| Compound | Space group | Case | Theory | Remark | Result | expt. |
|---|---|---|---|---|---|---|
| Cd3MgSTe3 | P3m1, no. 156 | - | PBEsol | - | lowest optical phonon frequency at Γ (imaginary shown as negative) 23.14 cm-1 | - |
| SiGe | R3 | neutral Ge vacancy (site 3 of 4), 48-atom cell | HSE06 | - | theoretical largest gap near EF 0.322 eV; theoretical E_LUMO − E_HOMO 0.000 eV | Si0.5Ge0.5 (alloy, amorphous): optical gap 1.45 eV (film, hydrogenated a-Si,Ge:H, about 50 at.% Ge, glow discharge, Tauc plot) |
| (100)-oriented VUC2 surface | Pnma, no. 62 | 8.3 Å slab | r2SCAN | doubtful: the cell isn't fully relaxed | net magnetic moment μ 0.5 Bohr magnetons per atom | - |
| GaAl3In2P3As3 | P1, no. 1 | - | r2SCAN | - | alloy formation enthalpy from the P1 parent compounds In2Ga4P3As3 and In2Al4P3As3 3.751 meV per atom | - |